With ωB97M-V without VV10//ωB97X-D3(BJ), we obtain for gaseous GaMe2(AsH3) (name: (arsine)dimethylgallium) (remark: not checked against measurements) an average static electronic dipole polarizability of 16.3 Å3. With ωB97M-V without VV10//ωB97X-D3(BJ), we obtain for gaseous BH3(CO) (name: carbonyltrihydridoboron) (remark: not checked against measurements) an average static electronic dipole polarizability of 5.00 Å3.